Computed values

compound; system; method; largest Cl–Re–O bond angle [degrees]; O–Re–O interatomic angle [degrees]
gaseous ReO2Cl3⁻; doublet, anion of: trichlorodioxorhenium; ωB97X-D3(BJ); 120; 121